Simulation summary

Sc6O (scandium oxide) in #162, at 2 GPa; r2SCAN; min. optical phonon freq. at Γ (imag. as negative): 154.2 1/cm